Task: estimate the r2SCAN result for LiCu3Ga2 (P-3m1).
Answer: calculated energy gap 0.00 eV

Q: What does HSE06 give for LaN3V (#1)?
A: The calculated energy gap is 1.62 eV.